Simulation summary

hcp copper by MACE-MPA-0 (machine-learned potential) → bulk modulus B 130 GPa; vs observed: Cu (Fm-3m): bulk modulus 131 GPa